- bare TiN(100), reaction Mo(CO)6 → Mo(CO)5* + CO* at a full inhibitor layer of 1,2,4-triazole (bound by triazole → C2H2N3* + ½ H2; 5.6 per nm²), less one molecule per cell,, 1.78 nm² cell, gas at 10 Pa: transition-state theory on r2SCAN+rVV10 (remark: not checked against measurements; from a constrained structure, not a true saddle; its electronic state is in doubt; with estimated vibrations) log10 of the prefactor of the reaction from the adsorbed state in s⁻¹ at 250 °C 10.6, log k (base 10, k in s⁻¹) for the surface reaction from the adsorbed state at 250 °C -30.1